{"compound": "gaseous IrF4", "system": "name: iridium tetrafluoride", "method": "r2SCAN-D4//ωB97X-D3(BJ)", "remark": "not checked against measurements", "vertical ionization energy [eV]": 12.05, "vertical electron affinity [eV]": 3.47, "adiabatic electron affinity [eV]": 3.83, "anion vertical detachment energy [eV]": 4.08}
{"compound": "gas-phase dissociation MoCp(OH)2 → Mo(OH)2 + Cp", "method": "ωB97M-V//ωB97X-D3(BJ)", "remark": "not checked against measurements; a ground state's spin is unsure", "bond dissociation energy at 0 K [eV]": 3.60}
{"compound": "α-As2Te3", "space_group": "C2/m", "system": "Si on As's site, on the 4i site with 6 Te neighbours at a mean 2.87 Å", "method": "r2SCAN+rVV10", "distance from the Si atom to its nearest neighbour, Te (charge +1) [Å]": 2.67, "displacement of the Si atom from the lattice site (charge +1) [Å]": 0.07, "distance from the Si atom to its nearest neighbour, Te (charge 0) [Å]": 2.68, "displacement of the Si atom from the lattice site (charge 0) [Å]": 0.04, "distance from the Si atom to its nearest neighbour, Te (charge -1) [Å]": 2.72, "displacement of the Si atom from the lattice site (charge -1) [Å]": 0.09}
{"compound": "Ti-doped m-HfO2 (P21/c), 12.5 cat% Ti", "system": "clamped to the polar phase's (001) plane at -2% biaxial strain, in its own lowest orientation, one quasi-random Hf28Ti4O64 cell", "method": "r2SCAN+rVV10", "volume per cation site [Å³]": 32.67, "mean in-plane stress (positive if tensile) [GPa]": -9.4}
{"compound": "an isolated pair of neutral Li and Nb atoms", "system": "lowest electronic state found, relative to the separate atoms", "method": "scalar-relativistic Hartree-Fock", "remark": "not checked against measurements", "interaction energy (1.4 Å apart) [eV]": 7.169, "interaction energy (1.5 Å apart) [eV]": 5.124, "interaction energy (1.6 Å apart) [eV]": 3.668, "interaction energy (1.8 Å apart) [eV]": 1.874, "interaction energy (2 Å apart) [eV]": 0.942, "interaction energy (2.2 Å apart) [eV]": 0.486}
{"compound": "amorphous TiO2 with 4.1 OH per nm²", "system": "reaction Ru(tmm)(CO)3 → Ru(tmm)(CO)2* + CO (Ru(tmm)(CO)3 = tricarbonyl(trimethylenemethane)ruthenium) at a full inhibitor layer of pyridine (bound by pyridine + H* → C5H6N*; 1.4 per nm²), less one molecule per cell,, 1.46 nm² cell", "method": "optB88-vdW//r2SCAN+rVV10", "remark": "not checked against measurements; one patch of a glass that a learned potential made", "reaction energy (from the separated reactants to the adsorbed products) [eV]": 0.19, "reaction energy (from the separated reactants to the separated products) [eV]": 0.53}
{"compound": "near-interface Si dangling bond with two Si neighbours and one O neighbour in La:HfO2/SiO2/Si(001)", "system": "0.5 Å into the Si from interface 1, the upper (001) face of Si against SiO2, Fermi level at the VBM of Si, against H2 molecules", "method": "HSE06", "remark": "one site in one model; not checked against measurements", "formation energy from the H-passivated site (charge +1) [eV]": 1.16, "formation energy from the H-passivated site (charge 0) [eV]": 1.37, "formation energy from the H-passivated site (charge -1) [eV]": 2.49}
{"compound": "SiMe3(NHSiMe3) adsorbed on fluorinated monoclinic HfO2(-111), with 18.3 F per nm²", "system": "coverage 0.76 per nm², intact", "method": "r2SCAN+rVV10", "remark": "the surface is metastable, as it has a lower form; a bond of the surface opens", "deformation energy of the surface [eV]": 0.13, "deformation energy of the adsorbate [eV]": 0.04, "interaction energy of the deformed adsorbate and surface [eV]": -0.89, "nonlocal dispersion term of the adsorption energy [eV]": -0.54}
{"compound": "zinc-blende SiC (3C, F-43m) containing 7.6×10²⁰ Sb atoms/cm³ in place of 1.56% of the C atoms", "system": "periodic array of neutral dopants, at the undoped r2SCAN lattice, no spin-orbit coupling", "method": "r²SCAN", "remark": "not checked against measurements", "dopant scattering potential for electrons (rms matrix element times cell volume, between states 1.44 Å⁻¹ apart and 0.00 eV from the band edge) [eV Å³]": 140}
{"compound": "reaction Ti(N(CH3)2)2Cl* → Ti(N(CH3)2)2* + Cl* on Al-terminated γ-TiAl(110)", "method": "rev-vdW-DF2", "remark": "this method missed its lab check", "activation barrier from the adsorbed reactant [eV]": 0.52}
{"compound": "bare a-InGaZnO4", "system": "S atom (bonded to H and C, and to Ga of the surface) of intact adsorbed EtSH, coverage 0.86 per nm²", "method": "r2SCAN ΔSCF on r2SCAN+rVV10 geometries", "remark": "not checked against measurements; one small patch, and a learned potential made the glass; at best metastable, as a reacted form is lower", "core-level S 2p3/2 binding-energy shift (relative to S bonded to H and C in gaseous EtSH) [eV]": 0.33, "initial-state part of the S 2p3/2 shift (relative to S bonded to H and C in gaseous EtSH) [eV]": 2.02, "final-state (screening) part of the S 2p3/2 shift (relative to S bonded to H and C in gaseous EtSH) [eV]": -1.69}
{"compound": "cubic Y2O3", "system": "silicon atom occupying an yttrium lattice site, in its lowest form at each charge", "method": "DD-r2SCAN", "remark": "the supercell may bias an open shell's anisotropy; not checked against measurements", "lowest principal value of the elastic dipole (positive if it expands the crystal) (charge +2, Fermi level at the valence band top) [eV]": -13.3, "middle principal value of the elastic dipole (positive if it expands the crystal) (charge +2, Fermi level at the valence band top) [eV]": -9.2, "highest principal value of the elastic dipole (positive if it expands the crystal) (charge +2, Fermi level at the valence band top) [eV]": -6.7}
{"compound": "clean Mo(110)", "system": "reaction Mo(NtBu)2(NMe2)2 → Mo(NtBu)(NMe2)2* + NtBu* (Mo(NtBu)2(NMe2)2 = bis(tert-butylimido)bis(dimethylamido)molybdenum) at a full inhibitor layer of pyridine (bound by pyridine → C5H4N* + ½ H2; 4.6 per nm²), less one molecule per cell,, 1.54 nm² cell", "method": "optB88-vdW//r2SCAN+rVV10", "remark": "not checked against measurements; from a constrained structure, not a true saddle; its electronic state is in doubt; the inhibitors move aside, over an unknown barrier", "transition-state energy (relative to the separated reactants) [eV]": 3.95, "activation barrier (from the adsorbed state) [eV]": 5.10, "shift of the transition-state energy by the inhibitor (inhibited less uninhibited surface, each at its best site) [eV]": 8.17}
{"compound": "cubic perovskite SrTiO3", "system": "indium atom occupying a strontium lattice site, in the growth that favours it most, with chemical potentials relative to the elements of -0.02 eV for In and -4.18 eV for Sr", "method": "r2SCAN with HSE06 band edges", "remark": "not checked against measurements", "formation energy with Fermi level at valence band top (charge +1) [eV]": -1.46, "formation energy with Fermi level at valence band top (charge -1) [eV]": 4.32, "formation energy with Fermi level in mid gap [eV]": 0.21}
{"compound": "gaseous HfF4(CO)", "system": "name: carbonyltetrafluorohafnium", "method": "binary-encounter-Bethe (BEB) theory on Hartree-Fock orbitals with an ωB97M-V threshold", "remark": "not checked against measurements; its ionization threshold is unsure; Hartree-Fock's electronic state may differ from DFT's", "peak total electron-impact ionization cross section [Å²]": 9.15, "electron energy at the peak of the ionization cross section [eV]": 119}
{"compound": "amorphous Al2O3 with 7.2 OH per nm²", "system": "C atom (bonded to 2 H and 2 C; one of 2 alike) of intact adsorbed BuOH, coverage 0.90 per nm²", "method": "PBEsol ΔSCF on r2SCAN+rVV10 geometries", "remark": "not checked against measurements; one small patch, and a learned potential made the glass; the surface is metastable, as it has a lower form", "core-level C 1s binding-energy shift (relative to C bonded to 2 H and 2 C in gaseous BuOH, 1.52 and 1.52 Å from its heavy neighbours) [eV]": -0.11}
{"compound": "amorphous In-Ga-Zn oxide (In:Ga:Zn = 2:1:1)", "system": "In atom (bonded to 5 O; 2.59 Å from the defect) at an O vacancy (charge 0; the missing O was bonded to 3 In and 1 Zn; nearest metals Zn at 1.7 Å, In at 1.8 Å, In at 2.2 Å, In at 2.6 Å and Zn at 3.5 Å)", "method": "LAK on r2SCAN geometries", "remark": "such values missed their lab check, which had only other elements; a learned potential made the glass", "quadrupole coupling C_Q of ¹¹⁵In [MHz]": 389}
{"compound": "α-cristobalite SiO2(101) with 4.9 single silanols per nm²", "system": "Cl atom (in Cl3HHfInO2; bonded to Hf; accepting 2 H bonds from O) of the adsorbed product of the step In-O-H* + HfCl4 → In-O-HfCl3* + HCl (earlier: InMe3 binds at O-H and loses Me as CH4, then H2O replaces the grafted group's Me with OH, releasing CH4 (twice)), coverage 0.61 per nm²", "method": "HSE06 ΔSCF on r2SCAN+rVV10 geometries", "remark": "its lab check passed, but had no case like this; the product may have lower forms", "core-level Cl 2p3/2 binding energy (from the vacuum level of the adsorbate-free surface, calibrated to one measured line) [eV]": 204.95}
{"compound": "unsupported (100) nanosheet comprising 6 cationic layers of antipolar Pbca-Hf0.5Zr0.5O2", "system": "indexed on a 10.0 × 5.2 × 5.1 Å cell, Hf and Zr in alternate planes, with 1 H2O taken up on each face per 27 Å² cell", "method": "LDA on r2SCAN+rVV10 geometries", "remark": "the same calculation in r2SCAN+rVV10 missed its lab check", "surface energy (mean of both faces, relative to the crystal and free H2O at 0 K) [J/m2]": 0.71, "energy change from the bare film (per H2O taken up, negative if favorable) [eV]": -2.227}
{"compound": "the gas-phase reaction GaH2(NEt2) → GaH2(NHEt) + C2H4", "method": "ωB97M(2)//PBE0-D3(BJ)", "remark": "not checked against measurements", "reaction enthalpy at 298 K [kJ/mol]": 75.7}
{"compound": "gas-phase dissociative ionization e⁻ + HfCl2(OMe) → HfCl(OMe)⁺ + Cl + 2 e⁻", "method": "ωB97M-V//ωB97X-D3(BJ)", "remark": "not checked against measurements", "thermochemical threshold energy at 0 K [eV]": 12.00}
{"compound": "Cu", "space_group": "Fm-3m", "system": "intrinsic stacking fault on (111), under 3% tensile strain along the plane's normal, counting the work against that constant stress", "method": "LDA on r2SCAN geometries", "remark": "not checked against measurements", "fault energy [mJ/m²]": 40.7}
{"compound": "amorphous In-Ga-Zn oxide (In:Ga:Zn = 3:2:1)", "system": "O atom (bonded to 3 In; 3.93 Å from the defect) at an O vacancy holding one H (charge -1; as H on metal; the missing O was bonded to 2 In and 1 Zn; nearest metals In at 2.0 Å, Zn at 2.3 Å, In at 2.5 Å, Ga at 2.8 Å and Ga at 3.4 Å)", "method": "LAK on r2SCAN geometries", "remark": "such values missed their lab check; a learned potential made the glass; it may ionize in a larger cell; metals trap two of the electrons, and in HSE06 such forms are almost never as stable as charge +1", "quadrupole coupling C_Q of ¹⁷O [MHz]": 4.11}
{"compound": "clean Si(001)-(2×1) surface with rebonded SB step edges", "system": "reaction Si2H6(g) → Si2H5* + H* (dissociative adsorption) at the two atoms of the upper terrace's last dimer (bare Si and bare Si), 4.73 nm² cell", "method": "RPBE//r2SCAN+rVV10", "remark": "not checked against measurements; the steps were kept buckled, though a level form with spins is lower in some methods", "adsorption energy before reaction (negative if bound) [eV]": 0.08, "reaction energy (from the separated reactants to the product) [eV]": -1.60}
{"compound": "gas-phase dissociative ionization e⁻ + PH2(OEt) → PH2⁺ + OEt + 2 e⁻", "method": "PBE0-D3(BJ)//ωB97X-D3(BJ)", "remark": "not checked against measurements; a structure keeps a stray imaginary mode", "thermochemical threshold energy at 0 K [eV]": 13.15}
{"compound": "MoSi2", "space_group": "I4/mmm, tetragonal", "system": "migration of a lattice Si atom into a neighboring V_Si site, 2.63 Å jump with fractional vector -0.5, -0.5, -0.17", "method": "LAK + a wind-force scattering model", "remark": "the same calculation in r2SCAN missed its lab check; the scattering model may not suit this case; may be far off, as the crystal has few carriers; its sign is often wrong in transition metals", "electron-wind coefficient K, the wind's effective charge times the resistivity (negative if pushed along the electron flow) (current along the jump) [μΩ cm]": 45}
{"compound": "polar orthorhombic (Pca21) HfO2 with Y on 3.12% of the cation sites, Sc on 3.12% of the cation sites and compensating vacancies on 1.56% of the O sites", "system": "stress-free, one quasi-random Hf30YScO63 cell", "method": "LDA", "mean static permittivity (at fixed strain)": 20.9, "static permittivity along the long axis a (at fixed strain)": 18.8, "static permittivity along b (at fixed strain)": 22.7, "static permittivity along the polar axis c (at fixed strain)": 21.3}
{"compound": "reaction InCl2(OH)(g) + e⁻ → InCl2(g) + OH⁺(g) + 2e⁻", "method": "CCSD(T)//ωB97X-D3(BJ)", "remark": "not checked against measurements", "thermochemical threshold energy at 0 K [eV]": 16.48}
{"compound": "*HCHO → *CH2 + *O on the Co/Si-terminated CoSi(100) facet", "method": "r2SCAN+rVV10//rev-vdW-DF2", "remark": "the same calculation in rev-vdW-DF2 missed its lab check; the energy of spin polarization is rev-vdW-DF2's; the slab's lower magnetic state isn't used", "activation barrier from the adsorbed reactant [eV]": 0.69, "energy of the transition state relative to the gas-phase reactant [eV]": -1.02}
{"compound": "HfAl", "space_group": "Cmcm", "system": "jump of one host Hf atom into a neighboring Hf vacancy, 4.12 Å jump with fractional vector 0, -0.33, 0.5", "method": "r²SCAN", "remark": "not checked against measurements", "energy barrier [eV]": 4.47}
{"compound": "gaseous CH3C(CH3)O", "system": "10 Pa in 100 Pa of N2", "method": "unimolecular rate theory on ωB97M-V//PBE0-D3(BJ)", "remark": "this method missed its lab check on main-group rates; faster routes may be missing", "log10 of an upper bound on the total one-step unimolecular decomposition rate in s⁻¹ (100 °C)": -30.7, "log10 of an upper bound on the total one-step unimolecular decomposition rate in s⁻¹ (200 °C)": -20.2, "log10 of an upper bound on the total one-step unimolecular decomposition rate in s⁻¹ (300 °C)": -13.4, "log10 of an upper bound on the total one-step unimolecular decomposition rate in s⁻¹ (400 °C)": -8.7, "temperature at which an upper bound on the total one-step unimolecular decomposition rate reaches 0.01 s⁻¹ [°C]": 645}
{"compound": "the reaction Cu(hfac)(vtms)* → Cu(vtms)* + hfac* on Al-terminated θ-CuAl2(001) precovered with 21.9 Cu per nm²", "system": "1.83 nm² cell, hfac: hexafluoroacetylacetonate, vtms: vinyltrimethylsilane, SiC5H12", "method": "optB88-vdW//rev-vdW-DF2", "remark": "the same calculation in rev-vdW-DF2 missed its lab check on clean surfaces' barriers; the saddle has no imaginary mode on a rigid slab; the surface itself rearranges; counts from the reactant's rearranged layer; the layer is metastable; it binds differently on the clean surface", "energy of the transition state less that on the clean surface, both relative to the gas [eV]": 1.33}